Simulation summary

When CH$_{3}$C* → CH$_{2}$C* + H* on Ru(10$\bar{1}$5) is calculated with optB88-vdW//rev-vdW-DF2 (remark: the same calculation in rev-vdW-DF2 missed its lab check), the activation barrier from the adsorbed reactant is 0.46 eV.
We ran rev-vdW-DF2 on the reaction MoO(Cp)* → MoO* + (Cp)* on Mo(111) (remark: this method missed its lab check) and found that its activation barrier from the adsorbed reactant is 0.56 eV.